Calculated properties

BEEF-vdW run on Ti4GaSi (I422) finished: energy of formation = -0.47 eV/atom
PET-OMAD-S (machine-learned potential) run on La2PtGe3 (Imm2) finished: energy of formation = -0.97 eV/atom